Simulation summary

| formula | symmetry | theory | As 4p PDOS per atom integrated over occupied states | barycentre of the filled part of the As 4p band referenced to the Fermi energy [eV] |
|---|---|---|---|---|
| hexagonal ScCo6As4 | P-6m2, no. 187 | r²SCAN | 3.8 | -5.07 |